Computed values

[MACE-MPA-0 (machine-learned potential)] AgFe (R-3m, no. 166), -0.8% biaxial strain in the (10-10) plane: volume = 15.0 Å³/atom